Simulation summary

DFT (r2SCAN) predicts that RbK2IrO2 (Pnnm) has a modulus of the Ir atomic spin moment with SO coupling of 0.83 μB and a modulus of the O atomic spin moment with SO coupling of 0.27 μB.